We ran optB88-vdW//rev-vdW-DF2 on Al(C2H5)2(acac) adsorbed on Al/Cu-terminated θ-CuAl2(101) (acac: acetylacetonate) (remark: the same calculation in rev-vdW-DF2 missed its lab check) and found that its E_ad (negative = bound) is -1.39 eV and its energy of formation from Al(s), CH4(g), H2O(g) and H2(g) is 4.45 eV.
We ran RPBE//rev-vdW-DF2 on a SiBrI3 surface species on tetragonal MoSi2(110) with Mo and Si in the outermost layer (remark: the same calculation in rev-vdW-DF2 missed its lab check) and found that its E_ad (negative = bound) is -1.46 eV and its formation energy ΔE_f with respect to gaseous HBr, SiH4, HI and H2 is -3.85 eV.
When W(NtBu)2(NMe2)2 adsorbed on fluorinated bixbyite In2O3(111), with 3.4 bridging F per nm² (coverage 0.56 per nm², intact) is calculated with rev-vdW-DF2//r2SCAN+rVV10 (remark: not checked against measurements; a bond of the surface opens), the energy of adsorption, negative when adsorption is favorable is -1.66 eV.
We ran r2SCAN+rVV10//rev-vdW-DF2 on SiHCl3 adsorbate on RhSi(011) in the MnP structure type (axis setting b < a < c), Si-terminated and precovered with 12.6 Si atoms per nm² (1.58 nm² cell) (remark: the same calculation in rev-vdW-DF2 missed its lab check on clean surfaces; the search may have missed a lower arrangement of the layer) and found that its E_ad (negative = bound) is -0.45 eV.